DFT results

Formula & Space group & System & Theory & Remark & Result \\
\hline
gaseous triisopropylgallium (Ga(iPr)3) & - & Ga atom (bonded to 3 C), isolated molecular species & r2SCAN ΔSCF on r2SCAN+rVV10 geometries & its lab check passed, but lacked some of these elements & Ga 2p3/2 CLS (ref. Ga bound to 3 C in GaMe3 gas) -0.62 eV; initial-state part of the Ga 2p3/2 shift (relative to Ga bonded to 3 C in gaseous GaMe3) -0.12 eV; final-state (screening) part of the Ga 2p3/2 shift (relative to Ga bonded to 3 C in gaseous GaMe3) -0.50 eV \\
gas-phase dissociative electron attachment e⁻ + VCl3(SMe) → VCl2(SMe) + Cl⁻ & - & - & r2SCAN-D4//ωB97X-D3(BJ) & not checked against measurements & 0 K thermochemical threshold energy 0.14 eV \\
amorphous oxide of In and Zn in the atomic ratio 5:1 & - & In atom (bonded to 5 O at 2.09 to 2.26 Å), defect-free, melt-quenched sample 2 & LAK on r2SCAN geometries & such values missed their lab check, which had only other elements; a learned potential made the glass & C_Q(¹¹⁵In) 200 MHz \\
neutral Li atom interacting with a neutral Sc atom in vacuum & - & state: lowest found, ratio: interaction energy / unscreened nuclear repulsion energy & scalar-relativistic r2SCAN & not checked against measurements & screening function φ(2.2 Å) -0.000758; screening function φ(2.4 Å) -0.00139 \\
a single Cu adatom on one layer of pseudomorphic Cu on Ru(0001) & - & - & transition-state theory on r2SCAN+rVV10 & not checked against measurements; the added element's arrangement is assumed & jump rate per path along the easiest diffusion direction at 25 °C 8.1e+10 s⁻¹ \\
clean w-ZnO(10$\bar{1}$0) & - & reaction HfCl4 → HfCl3* + Cl* (dissociative adsorption), 1.34 nm² supercell & transition-state theory on ωB97M-V//r2SCAN+rVV10 & r2SCAN+rVV10 missed its lab check on barriers & log10 of the rate coefficient in s⁻¹ for crossing the barrier out of the adsorbed state at 100 °C 7.6; log10 of the rate coefficient in s⁻¹ for crossing the barrier out of the adsorbed state at 200 °C 8.8; log10 of the rate coefficient in s⁻¹ for crossing the barrier out of the adsorbed state at 300 °C 9.5; log10 of the rate coefficient in s⁻¹ for crossing the barrier out of the adsorbed state at 400 °C 10.0 \\
underdense amorphous InGaZnO$_{4}$ of density 5.53 g/cm³ & - & O atom (bonded to 2 Ga and 2 Zn; to 2 Ga and 1 Zn without the defect; 3.32 Å from the defect) at interstitial H (charge -1; as H on metal; nearest metals Zn at 1.6 Å, Ga at 2.0 Å, Zn at 3.0 Å, Zn at 3.1 Å and In at 3.2 Å) & HSE06 on r2SCAN geometries & such values missed their lab check; a learned potential made the glass; usually not the lowest form at this charge & ¹⁷O quadrupole coupling C_Q (eQV_zz/h) 4.57 MHz \\
dissociative ionization of gas-phase GeBr$_{2}$I by electron impact to give GeBrI⁺ + Br + 2e⁻ & - & - & CCSD(T)//ωB97X-D3(BJ) & not checked against measurements & 0 K thermochemical threshold energy 10.78 eV \\
amorphous SiO2 with 4.1 OH per nm² & - & reaction O-H* + MoOCl4 → O-MoOCl3* + HCl at a full inhibitor layer of ethanol (bound by EtOH + OH* → C2H5O* + H2O; 3.4 per nm²), less one molecule per cell,, 1.45 nm² cell, gas at 10 Pa & transition-state theory on HSE06-D3(BJ)//r2SCAN+rVV10 & not checked against measurements; an unconfirmed saddle; one patch of a glass that a learned potential made; the separated products may be too high; the slab has a lower form; with estimated vibrations & log10 of the site-normalized net reaction rate in s⁻¹ at 250 °C, with competing channels neglected 1.0; log10 of the site-normalized net reaction rate in s⁻¹ at 400 °C, with competing channels neglected 0.5; log10 of the site-normalized net reaction rate in s⁻¹ at 550 °C, with competing channels neglected 0.2 \\
elemental silicon & Fd$\bar{3}$m & tensile loading in the [110] direction, uniaxial stress state & DFT (r2SCAN) & - & tensile modulus at low strain 175 GPa \\
TiSi$_{2}$(001) (Strukturbericht C54, clean surface) & - & C atom (bonded to 2 H, C and Zn, and to Ti of the surface; one of 2 alike) of intact adsorbed ZnEt2, 0.64 nm⁻² coverage & r2SCAN ΔSCF on r2SCAN+rVV10 geometries & not checked against measurements; the thin slab distorts; the surface is metastable, as it has a lower form & core-level C 1s binding-energy shift (relative to C bonded to 2 H, C and Zn in gaseous ZnEt2, after adding the adsorbate-free surface's work function) -1.64 eV; initial-state part of the C 1s shift (relative to C bonded to 2 H, C and Zn in gaseous ZnEt2, after adding the adsorbate-free surface's work function) 0.82 eV; final-state (screening) part of the C 1s shift (relative to C bonded to 2 H, C and Zn in gaseous ZnEt2, after adding the adsorbate-free surface's work function) -2.46 eV \\
zinc-blende BP & F-43m & Mo on B's site & DFT (r2SCAN) & the spin is unsure & no. of unpaired electrons for defect charge +1 2; no. of unpaired electrons for defect charge 0 1; no. of unpaired electrons for defect charge -1 0.0; Mo site-projected magnetic moment inside the PAW augmentation sphere, defect charge +1 1.56 μB; Mo site-projected magnetic moment inside the PAW augmentation sphere, defect charge 0 0.77 μB \\
amorphous multicomponent oxide with In, Ga and Zn cations in a mole ratio of 1:3:2 & - & O atom (neighbours Ga at 1.82 Å (which has 5 O), Zn at 1.91 Å (4 O), Zn at 2.07 Å (5 O)), defect-free, melt-quenched sample 4 & DFT (r2SCAN) & not checked against measurements; a learned potential made the glass & initial-state O 1s core-level binding energy shift relative to the O average in the defect-free film -0.65 eV \\
gaseous GeCl2Br2 & - & name: dibromodichlorogermane & binary-encounter-Bethe (BEB) theory on Hartree-Fock orbitals with an ωB97M-V threshold & not checked against measurements & total electron-impact ionization cross section Q$_{ion}$(100 eV) 15.1 Å²; total electron-impact ionization cross section Q$_{ion}$(200 eV) 11.5 Å²; total electron-impact ionization cross section Q$_{ion}$(500 eV) 6.49 Å²; total electron-impact ionization cross section Q$_{ion}$(1000 eV) 3.87 Å² \\
the gas-phase reaction Al(CH3)I2 → Al(CH3)I + I & - & - & a collision-limit estimate on CCSD(T)//PBE0-D3(BJ) with Lindemann falloff & not checked against measurements & log10(k$_{max}$ / s⁻¹) at 300 °C in 100 Pa N$_{2}$, with k$_{max}$ an upper bound on the rate constant -14.3 \\
wurtzite AlN(0001) film sandwiched between two Mo(110) electrodes under short-circuit boundary conditions & - & 6 cation layers thick, bcc Mo strained to match the film, abrupt interfaces, single domain & r2SCAN+rVV10 & this method missed its lab check; the film is so thin that its interfaces distort its middle; includes any change in the interface's bonding & Δφ$_{Bn}$ on switching P from pointing toward the electrode to pointing away from it -0.65 eV; change in electron Schottky barrier height on polarization reversal, scaled to a thick film (P away from minus toward the electrode) -0.63 eV; effective electrode screening length (λ$_{eff}$) -0.020 Å \\